Relaxed structures from a DFT study of Si on C's site next to interstitial H in C (Fd-3m)

They can include metastable forms and reference structures, such as a clean host or a free molecule. Learned potentials proposed many of the starting structures, and made any amorphous part.

A periodic cell (C215HSi, net moment 1 μB), relaxed in HSE06:
217
Lattice="0 0 10.6793 0 -10.6793 0 10.6793 0 0" pbc="T T T"
C 4.114 -6.784 0.308
C 2.114 -4.784 0.332
C 0.441 -10.238 0.443
C 4.007 -10.241 0.439
C 7.573 -10.242 0.443
C 2.224 -8.465 0.442
C 5.819 -8.489 0.433
C 9.342 -8.459 0.443
C 0.433 -6.676 0.442
C 7.571 -6.677 0.439
C 5.795 -4.894 0.442
C 9.342 -4.893 0.442
C 0.421 -3.091 0.444
C 4.007 -3.103 0.442
C 7.569 -3.111 0.443
C 2.223 -1.332 0.442
C 5.789 -1.333 0.443
C 9.34 -1.331 0.443
C 3.113 -9.357 1.331
C 6.691 -9.36 1.33
C 10.221 -9.359 1.335
C 1.292 -7.602 1.345
C 4.94 -7.61 1.301
C 8.456 -7.567 1.333
Si 3.111 -5.781 1.329
C 6.687 -5.782 1.331
C 10.228 -5.785 1.333
C 1.3 -3.97 1.322
C 4.932 -3.962 1.346
C 8.456 -4.002 1.334
C 3.115 -2.219 1.333
C 6.69 -2.211 1.335
C 10.223 -2.213 1.332
C 1.332 -0.447 1.334
C 4.898 -0.446 1.333
C 8.456 -0.447 1.333
C 2.221 -10.241 2.225
C 5.79 -10.24 2.223
C 9.339 -10.242 2.224
C 0.417 -8.483 2.224
C 4.003 -8.485 2.222
C 7.57 -8.46 2.223
H 3.993 -6.663 2.211
C 5.816 -6.673 2.222
C 9.341 -6.677 2.225
C 0.433 -4.893 2.225
C 7.571 -4.891 2.225
C 2.224 -3.103 2.225
C 5.813 -3.087 2.224
C 9.342 -3.111 2.224
C 0.441 -1.333 2.224
C 4.007 -1.332 2.225
C 7.572 -1.329 2.224
C 2.09 -6.784 2.333
C 4.114 -4.76 2.333
C 1.326 -9.359 3.12
C 4.897 -9.353 3.115
C 8.454 -9.348 3.115
C 6.683 -7.567 3.115
C 10.223 -7.571 3.12
C 8.456 -5.784 3.116
C 6.689 -3.996 3.12
C 10.23 -4.003 3.115
C 1.333 -2.221 3.115
C 4.901 -2.213 3.12
C 8.457 -2.222 3.116
C 3.114 -0.446 3.116
C 6.678 -0.445 3.115
C 10.231 -0.448 3.116
C 3.082 -7.61 3.159
C 1.292 -5.797 3.15
C 4.94 -5.752 3.159
C 3.127 -3.962 3.15
C 0.44 -10.241 4.007
C 4.005 -10.24 4.008
C 7.565 -10.235 4.004
C 2.214 -8.489 4.037
C 5.785 -8.454 4.003
C 9.34 -8.459 4.007
C 0.417 -6.676 4.031
C 4.003 -6.673 4.034
C 7.57 -6.675 4.008
C 2.224 -4.894 4.014
C 5.819 -4.884 4.037
C 9.342 -4.894 4.008
C 0.445 -3.115 4.004
C 4.006 -3.087 4.031
C 7.571 -3.11 4.007
C 2.224 -1.333 4.008
C 5.789 -1.33 4.007
C 9.345 -1.335 4.005
C 3.111 -9.36 4.909
C 6.675 -9.345 4.893
C 10.232 -9.347 4.896
C 1.326 -7.571 4.907
C 4.897 -7.567 4.902
C 8.454 -7.567 4.897
C 3.113 -5.782 4.906
C 6.691 -5.781 4.909
C 10.221 -5.787 4.908
C 1.334 -4.003 4.898
C 4.902 -3.996 4.907
C 8.457 -4.003 4.897
C 3.117 -2.211 4.908
C 6.677 -2.222 4.896
C 10.234 -2.225 4.894
C 1.333 -0.447 4.897
C 4.897 -0.445 4.897
C 8.455 -0.445 4.895
C 2.224 -10.242 5.791
C 5.786 -10.235 5.783
C 9.344 -10.236 5.784
C 0.44 -8.459 5.79
C 4.005 -8.46 5.788
C 7.565 -8.456 5.783
C 2.221 -6.677 5.79
C 5.79 -6.675 5.788
C 9.339 -6.675 5.79
C 0.441 -4.895 5.787
C 4.007 -4.891 5.79
C 7.573 -4.894 5.791
C 2.225 -3.111 5.787
C 5.789 -3.11 5.79
C 9.345 -3.114 5.784
C 0.444 -1.336 5.784
C 4.005 -1.329 5.79
C 7.566 -1.334 5.784
C 1.333 -9.348 6.675
C 4.897 -9.348 6.672
C 8.455 -9.346 6.673
C 3.114 -7.567 6.674
C 6.678 -7.567 6.672
C 10.231 -7.567 6.675
C 1.332 -5.785 6.675
C 4.898 -5.784 6.674
C 8.456 -5.785 6.674
C 3.115 -4.002 6.675
C 6.678 -4.003 6.675
C 10.233 -4.003 6.673
C 1.333 -2.223 6.673
C 4.897 -2.222 6.675
C 8.455 -2.224 6.674
C 3.115 -0.447 6.674
C 6.676 -0.445 6.673
C 10.234 -0.446 6.674
C 0.444 -10.235 7.564
C 4.005 -10.242 7.557
C 7.566 -10.236 7.562
C 2.224 -8.459 7.561
C 5.789 -8.459 7.558
C 9.345 -8.456 7.563
C 0.441 -6.676 7.561
C 4.007 -6.677 7.56
C 7.572 -6.675 7.557
C 2.223 -4.893 7.56
C 5.789 -4.894 7.561
C 9.34 -4.895 7.558
C 0.442 -3.112 7.56
C 4.006 -3.111 7.561
C 7.566 -3.114 7.564
C 2.225 -1.331 7.558
C 5.787 -1.335 7.563
C 9.344 -1.335 7.563
C 3.117 -9.359 8.439
C 1.333 -7.567 8.449
C 4.901 -7.571 8.441
C 8.457 -7.567 8.45
C 3.115 -5.785 8.446
C 6.69 -5.787 8.439
C 10.223 -5.784 8.441
C 1.331 -4 8.444
C 4.897 -4.003 8.449
C 3.114 -2.213 8.441
C 4.897 -0.448 8.45
C 6.677 -9.347 8.45
C 10.234 -9.346 8.453
C 8.455 -4.003 8.451
C 6.676 -2.225 8.453
C 10.233 -2.224 8.452
C 1.333 -0.445 8.451
C 8.455 -0.446 8.452
C 2.225 -10.238 9.339
C 5.789 -10.241 9.338
C 9.345 -10.235 9.342
C 0.445 -8.456 9.342
C 4.006 -8.483 9.314
C 7.571 -8.459 9.338
C 2.224 -6.676 9.331
C 5.813 -6.676 9.314
C 9.342 -6.676 9.339
C 0.421 -4.895 9.319
C 4.007 -4.893 9.331
C 7.569 -4.895 9.339
C 2.225 -3.091 9.319
C 5.786 -3.115 9.342
C 9.341 -3.112 9.34
C 0.442 -1.332 9.34
C 4.006 -1.333 9.339
C 7.566 -1.336 9.342
C 4.902 -9.359 10.224
C 1.334 -9.349 10.231
C 8.457 -9.348 10.23
C 3.127 -7.602 10.19
C 6.689 -7.571 10.224
C 10.23 -7.567 10.231
C 1.3 -5.773 10.198
C 4.932 -5.797 10.19
C 8.456 -5.785 10.23
C 3.103 -3.97 10.198
C 6.679 -4.003 10.231
C 10.225 -4 10.228
C 1.331 -2.216 10.228
C 4.897 -2.221 10.231
C 8.455 -2.223 10.231
C 3.115 -0.447 10.23
C 6.678 -0.447 10.23
C 10.233 -0.445 10.231

A periodic cell (C215HSi, charge -1), relaxed in HSE06:
217
Lattice="0 0 10.6793 0 -10.6793 0 10.6793 0 0" pbc="T T T"
H 1.746 -5.374 0.02
C 0.442 -10.233 0.443
C 4.007 -10.227 0.447
C 7.57 -10.23 0.443
C 2.221 -8.451 0.439
C 5.785 -8.453 0.446
C 9.323 -8.476 0.436
C 0.4 -6.72 0.389
C 7.566 -6.678 0.443
C 5.796 -4.891 0.45
C 9.348 -4.899 0.439
C 7.573 -3.113 0.447
C 2.229 -1.324 0.45
C 5.823 -1.297 0.447
C 9.347 -1.335 0.446
C 3.995 -6.665 0.455
C 0.455 -3.125 0.455
C 4.146 -2.974 0.548
C 2.356 -4.764 0.847
C 3.114 -9.338 1.334
C 6.678 -9.34 1.336
C 10.232 -9.345 1.33
C 1.337 -7.556 1.318
C 4.893 -7.56 1.337
C 8.455 -7.568 1.33
C 6.681 -5.784 1.336
C 10.244 -5.783 1.318
C 8.461 -4.006 1.334
C 6.693 -2.214 1.342
C 10.24 -2.228 1.337
C 1.336 -0.439 1.336
C 4.906 -0.427 1.342
C 8.459 -0.442 1.336
C 4.943 -3.984 1.379
C 3.136 -2.177 1.379
C 3.16 -5.784 1.454
C 1.337 -3.96 1.454
C 2.227 -10.226 2.226
C 5.791 -10.225 2.229
C 9.347 -10.233 2.224
C 4.005 -8.452 2.228
C 7.567 -8.452 2.224
C 0.447 -8.448 2.215
C 5.791 -6.67 2.231
C 9.351 -6.673 2.215
C 7.573 -4.894 2.226
C 9.348 -3.115 2.228
C 0.45 -1.329 2.231
C 7.575 -1.329 2.229
C 2.234 -6.687 2.253
C 0.433 -4.886 2.253
C 4.057 -4.895 2.292
C 2.225 -3.063 2.292
C 5.819 -3.109 2.253
C 4.012 -1.301 2.253
C 1.335 -9.339 3.11
C 4.898 -9.339 3.117
C 8.456 -9.343 3.111
C 3.115 -7.573 3.13
C 6.679 -7.564 3.113
C 10.237 -7.562 3.107
C 1.336 -5.785 3.128
C 8.46 -5.785 3.11
C 6.696 -4 3.131
C 10.226 -4.005 3.13
C 4.905 -2.215 3.13
C 8.461 -2.222 3.117
C 3.12 -0.424 3.131
C 6.68 -0.44 3.117
C 10.236 -0.441 3.113
C 4.93 -5.779 3.152
C 3.131 -3.989 3.151
C 1.342 -2.19 3.152
C 0.445 -10.231 4.001
C 4.008 -10.225 4.011
C 7.567 -10.232 4.004
C 2.227 -8.459 4.008
C 5.788 -8.452 4.004
C 9.345 -8.454 3.997
C 0.444 -6.676 4.005
C 4.014 -6.675 4.015
C 7.568 -6.675 4.001
C 2.23 -4.891 4.017
C 5.807 -4.893 4.025
C 9.34 -4.893 4.008
C 0.445 -3.107 4.015
C 4.015 -3.105 4.025
C 7.575 -3.112 4.011
C 2.227 -1.313 4.025
C 5.791 -1.329 4.012
C 9.347 -1.332 4.004
C 3.115 -9.345 4.894
C 6.676 -9.344 4.893
C 10.233 -9.346 4.887
C 1.333 -7.569 4.891
C 4.898 -7.568 4.896
C 8.454 -7.567 4.887
C 3.118 -5.786 4.898
C 6.684 -5.784 4.898
C 10.231 -5.787 4.891
C 1.334 -4.002 4.898
C 4.905 -4.001 4.906
C 8.454 -4.005 4.894
C 3.119 -2.216 4.906
C 6.679 -2.222 4.899
C 10.232 -2.222 4.896
C 1.336 -0.436 4.898
C 4.898 -0.441 4.899
C 8.455 -0.445 4.893
C 2.223 -10.234 5.778
C 5.786 -10.234 5.786
C 9.343 -10.236 5.78
C 0.441 -8.462 5.774
C 4.006 -8.462 5.777
C 7.564 -8.456 5.78
C 2.223 -6.681 5.777
C 5.788 -6.678 5.782
C 9.338 -6.679 5.774
C 0.439 -4.897 5.777
C 4.008 -4.896 5.786
C 7.565 -4.897 5.778
C 2.224 -3.112 5.786
C 5.79 -3.113 5.79
C 9.338 -3.114 5.777
C 0.442 -1.332 5.782
C 4.007 -1.33 5.79
C 7.565 -1.334 5.786
C 1.332 -9.36 6.657
C 4.894 -9.347 6.673
C 8.451 -9.348 6.669
C 3.113 -7.584 6.655
C 6.672 -7.568 6.671
C 10.226 -7.573 6.658
C 1.327 -5.793 6.661
C 4.897 -5.792 6.667
C 8.44 -5.788 6.657
C 3.113 -4.008 6.672
C 6.683 -4.007 6.668
C 10.215 -4.007 6.655
C 1.329 -2.223 6.667
C 4.896 -2.224 6.679
C 8.452 -2.226 6.673
C 3.113 -0.437 6.668
C 6.674 -0.446 6.675
C 10.231 -0.449 6.671
C 2.218 -8.486 7.532
C 0.43 -6.69 7.536
C 3.999 -6.701 7.537
C 2.218 -4.902 7.549
C 5.801 -4.896 7.548
C 9.314 -4.903 7.532
C 0.419 -3.121 7.537
C 2.224 -1.319 7.548
C 0.439 -10.241 7.556
C 4.005 -10.234 7.563
C 7.562 -10.237 7.562
C 5.783 -8.46 7.561
C 9.339 -8.461 7.556
C 7.559 -6.681 7.556
C 4.002 -3.118 7.563
C 7.565 -3.115 7.563
C 5.784 -1.336 7.568
C 9.34 -1.337 7.561
C 10.226 -9.356 8.445
C 3.111 -9.349 8.448
C 1.33 -7.615 8.401
C 4.893 -7.574 8.449
C 8.443 -7.574 8.445
C 3.111 -5.83 8.412
C 10.184 -5.79 8.401
C 1.29 -4.009 8.412
C 4.916 -4.021 8.432
C 8.45 -4.009 8.448
C 3.099 -2.204 8.432
C 10.226 -2.227 8.449
C 6.672 -9.348 8.451
C 6.678 -5.791 8.451
C 6.677 -2.226 8.455
C 1.329 -0.442 8.451
C 4.895 -0.443 8.455
C 8.452 -0.448 8.451
C 4.086 -5.009 9.249
C 2.111 -3.034 9.249
C 2.222 -10.235 9.342
C 5.786 -10.231 9.345
C 9.335 -10.238 9.341
C 0.432 -8.477 9.327
C 3.998 -8.453 9.343
C 7.562 -8.464 9.341
C 2.181 -6.734 9.275
C 5.801 -6.697 9.346
C 9.323 -6.688 9.327
C 0.386 -4.939 9.275
C 7.565 -4.898 9.342
C 5.794 -3.111 9.35
C 9.347 -3.122 9.343
C 0.423 -1.319 9.346
C 4.009 -1.326 9.35
C 7.569 -1.334 9.345
C 1.113 -6.007 9.982
C 8.446 -9.354 10.231
C 1.329 -9.348 10.228
C 4.893 -9.34 10.234
C 3.095 -7.558 10.228
C 6.682 -7.576 10.231
C 10.194 -7.606 10.227
C 4.919 -5.816 10.227
C 8.451 -5.791 10.228
C 6.681 -4.004 10.236
C 10.241 -4.025 10.228
C 1.304 -2.201 10.227
C 8.459 -2.227 10.234
C 3.116 -0.439 10.236
C 6.692 -0.428 10.238
C 10.223 -0.438 10.231
Si 3.13 -3.99 10.28
C 4.951 -2.17 10.256
